Calculations on AlZr5C6 in C2/m with GGA-PBEsol yield a mean atomic volume of 12.4 Å³ per atom.